r²SCAN+rVV10 gives one Au atom on free-standing monolayer 1H-MoS2 with Re in place of one Mo (where it lands) a q_Bader(Au) of -0.12 e, a m_Hirshfeld(Au) of 0.00 Bohr magnetons, a total magnetic moment of 0 Bohr magnetons and a nearest-neighbour Au–S distance of 2.61 Å. r²SCAN gives vacancy-assisted Au migration in HfN (hafnium(III) nitride) (space group Fm-3m) (on N's site, paired with a vacancy of N) a Bader charge of Au in the lowest-energy configuration of -1.74 e, a magnetic moment of Au in the lowest-energy state of 0.0 Bohr magnetons, a ground-state relaxation volume of 18.0 Å^3, a nearest gold-hafnium separation in the lowest-energy state of 2.50 Å and a nearest gold-nitrogen separation in the lowest-energy state of 3.22 Å.